When CoAl2 in I4/mmm (on the lattice of RuAl2) is calculated with DFT-r2SCAN, the density of states within about 0.2 eV of the Fermi level is 0.599 states/eV per atom and the mean Fermi velocity is 2.674 10⁵ m/s.